DFT results

Task: estimate the DFT (PBEsol) result for B-substituted wurtzite AlN (8.33% cation-site substitution) ((0001)-oriented film at -1% biaxial strain, single Al44B4N48 special quasirandom structure, lowest unconstrained polarization-switching path found for 48 formula units) (remark: not checked against measurements).
Answer: activation barrier for ferroelectric switching 87.3 meV per formula unit